Task: estimate the HSE result for a Ga dangling bond (backed by three As) with added H near the interface of HfO2 on GaAs(110) (GaAs side of interface 2, the lower (110) face of GaAs against HfO2, 0.9 Å in) (remark: one site in one model; a lower structure may be missing; not checked against measurements).
Answer: binding energy (positive if bound) relative to interstitial H 6.4 Å into the GaAs (Fermi level at the VBM of GaAs) 0.48 eV, binding energy (positive if bound) relative to interstitial H 6.4 Å into the GaAs (Fermi level at mid-gap of GaAs) 1.73 eV and binding energy (positive if bound) relative to interstitial H 6.4 Å into the GaAs (Fermi level at the CBM of GaAs) 1.73 eV